Crystal  Symmetry  Case  Method  Remark  Result
SnO2 (tetragonal, P42/mnm) with 2.08% I occupancy of the O site (1.1×10²¹ cm⁻³)  -  neutral dopants in periodic images, cell of undoped host at r2SCAN, Cs, no SOC  HSE06 on r2SCAN geometries  not checked against measurements; another form is close in energy, and other methods may prefer it  EF − EC (rigid-band approximation, undoped host at the same electron concentration) 1.317 eV; electronic density of states at EF from the undoped band structure, rigidly filled with the same number of conduction electrons 1.7e+21 per eV per cm³
single Hf adatom on a MoTe2 monolayer  -  -  rev-vdW-DF2  the same calculation in r2SCAN+rVV10 missed its lab check on metal adatoms; the adatom is metastable, as it's lower once it enters or rearranges the surface  adsorption energy relative to the free atom (negative = bound) -1.985 eV
the reaction HCl* → Cl* + H* on Si-terminated CoSi2(111) precovered with 9.9 Cl per nm²  -  1.12 nm² cell  RPBE//rev-vdW-DF2  the surface itself rearranges; the layer rearranges into a lower form than its reference; the layer has a lower arrangement that the search missed; counts from the reactant's rearranged layer; may include a further rebuilding of the surface  reaction barrier measured from the adsorbed reactant 1.66 eV
low-density non-crystalline SiO2  -  one NO molecule, solute at rest in its lowest-energy site in one amorphous cell, centred 3.11 Å from the nearest atom of the solute-free host, minimum solute–host separation r(N–O) = 2.94 Å  r2SCAN+rVV10  the glass is a bond-switching model; the search can miss sites where the gas takes an electron or reacts  guest harm. vib. freq. (highest, glass fixed) 1990 cm⁻¹; 2nd largest harmonic wavenumber of the guest species with the host immobilized 110 cm⁻¹; 3rd highest harmonic normal-mode frequency of the gas species with the glass network fixed 100 cm⁻¹; 4th highest harmonic vibrational wavenumber of the guest in the rigid glass 70 cm⁻¹; 5th highest harmonic vibrational wavenumber of the guest in the rigid glass 50 cm⁻¹
β-trisilicon tetranitride  #176  hafnium–oxygen defect pair (Hf_Si–O_i), charge -1, spin 1/2, about C1 symmetry, nucleus: N with 3 Si at 1.71 to 1.72 Å, 4.31 Å from the atom with the most spin  HSE06  this charge is never the stable one  ¹⁴N HFC principal value Aii (lowest in magnitude) 1.11 MHz; intermediate-magnitude principal value of the ¹⁴N hyperfine tensor 1.16 MHz; largest-magnitude principal value of the ¹⁴N hyperfine tensor 4.05 MHz; core spin-polarisation contribution to the ¹⁴N Fermi contact term -0.77 MHz
amorphous oxide of In and Zn in the atomic ratio 5:1  -  O atom (bonded to 2 In and 1 Zn; 2.65 Å from the defect) at an O vacancy holding two H (charge +2; as one H on metal and a hydroxyl; the missing O was bonded to 3 In; nearest metals In at 2.0 Å, In at 2.3 Å, In at 2.7 Å, Zn at 2.8 Å and In at 3.5 Å)  HSE06 on r2SCAN geometries  such values missed their lab check; a learned potential made the glass  C_Q(¹⁷O) 5.82 MHz
OH⁻-induced splitting of Ti(OH)3-OTi(OH)3 (TiO2 model cluster) at its Ti–O bond under aqueous conditions  -  hydrolysis reaction, 6 additional explicit waters, etchant concentration 1 mol/L  ωB97M-V/SMD//B3LYP-D4  this method missed its lab check; includes the metal's uptake of water; the metal may hold too few waters; forms with a further bridge, which can be much lower, were left out  electronic energy of the entrance-channel complex relative to the separated-reactant asymptote -136.1 kJ/mol; TS electronic energy relative to free reactants (Ti-O bond breaking) -100.5 kJ/mol; product complex (PC) electronic energy relative to infinitely separated reactants -107.9 kJ/mol
the gas-phase protolysis SiH(CH3)3 + CH3C(O)OH → Si(CH3)3(OC(CH3)(O)) + H2  -  -  ωB97X-D3(BJ)  -  ΔSr(T = 298 K, P = 1 bar) -44.9 J/(mol K); vibrational zero-point term in ΔrH -19.9 kJ/mol